Simulation summary

the Pt-Co-Al compound PtCo3Al4 [P4/mmm, tetragonal] was studied in PET-OMat-S (machine-learned potential), where its lowest optical-branch frequency at the BZ center (negative for an imaginary mode) equals 65.31 1/cm.
Within optPBE-vdW, the Ni-In compound Ni2In [Pnma, orthorhombic] (remark: doubtful: it includes the strain energy of another functional's geometry) is found to have an enthalpy of formation of -0.03 eV per atom.
Within MACE-MPA-0 (machine-learned potential), GdTlS2 (gadolinium thallium sulfide) [R-3m, rhombohedral] is found to have a C44 of 20.31 GPa, a νH of 0.263, an aggregate compressional wave velocity VP of 3.269 km s⁻¹, a polycrystalline transverse sound velocity of 1.853 km s⁻¹ and a Debye temperature ΘD from the average sound velocity of 204.4 K.
Pb3CdSe4 (lead cadmium selenide) [Amm2, orthorhombic] (under 3 GPa) was studied in rev-vdW-DF2, where its photon energy at which the absorption coefficient reaches 10 μm⁻¹ equals 1.370 eV, its reflectance at 589 nm equals 51.87 %, its n(589 nm) equals 4.904, its n(193 nm) equals 1.010 and its absorption index k at 193 nm equals 1.840.